Calculated properties

Compound	Symmetry	Case	Method	Remark	Isotropic hyperfine parameter a(⁶⁹Ga) [MHz]	⁶⁹Ga anisotropic hyperfine parameter b (A∥ = a + 2b) [MHz]
GaN (gallium mononitride)	-	defect pair of calcium incorporated on the gallium sublattice and manganese incorporated on the gallium sublattice, charge +1, spin 1, about Cs symmetry, nucleus: Ga with 4 N at 1.92 to 2.02 Å, 3.17 Å from the atom with the most spin, mean of 2 alike	HSE06	the isotropic part lacks core polarization	26.5	1.93
beta-Ga2O3	C2/m	C on O's site next to Cl on O's site, charge 0, spin 1/2, on the O site with 3 Ga at a mean 1.91 Å and the O site with 4 Ga at a mean 2.01 Å, about Cs symmetry, nucleus: Ga with 4 O at 1.95 to 2.14 Å, 1 C at 1.97 Å and 1 Cl at 2.48 Å, 1.97 Å from the atom with the most spin, mean of 2 alike	DD-PBE0 on HSE06 geometries	this charge is never the stable one; the isotropic part lacks core polarization	-92.0	4.84